Computed values

Formula & Symmetry & Functional & Result \\
\hline
cubic BaO6SrTc2 & Fm-3m & r2SCAN & volumetric mass density 6.71 g/cm³; E_compound − E_competing phases 11 meV per atom; E_coh per atom 5.75 eV per atom \\
monoclinic FNZr & P21/c & r2SCANh & calculated energy gap 3.27 eV \\
tetragonal F4Na2Pt & P4/mmm & HSE06 & calculated energy gap 2.79 eV \\
trigonal HfI6In2 & P-31m & LDA & calculated energy gap 0.60 eV \\
Rb2CuF4 & P21/c & r2SCAN+rVV10 & volume 17.7 Å^3/atom \\
trigonal MgMnN2Sr & P-3m1 & r2SCAN & volumetric mass density 4.59 g/cm³; E_compound − E_competing phases 60 meV per atom; E_coh per atom 4.02 eV per atom \\
orthorhombic Al2KMgP3 & Ama2 & r2SCAN & heat of formation -0.70 eV per atom \\
orthorhombic F2O2W & Pmc21 & HSE06+D3 & volume 18.9 Å^3/atom \\
cubic Rh3Zn & Pm-3m & r2SCAN & calculated energy gap 0.00 eV \\
orthorhombic AlCoH2O4 & Pmc21 & r2SCAN+rVV10 & volume 7.9 Å^3/atom \\
monoclinic FeMg2NiO4 & Cc & PBE+U & heat of formation -2.14 eV per atom \\
monoclinic CrLiPb6S2 & Cm & PBEsol & heat of formation -0.37 eV per atom \\
TiMn3Pt4 & Pm-3m & r2SCAN & volume 14.9 Å^3/atom \\
rhombohedral Co3CuO6 & R32 & r2SCAN+U & volume 8.8 Å^3/atom \\
Sr4Co2Fe2O11 & Immm & r2SCAN & net magnetic moment μ 0.00 μ_B/atom \\
LiCuPdI6 & R3 & r2SCAN+rVV10 & volume 30.9 Å^3/atom \\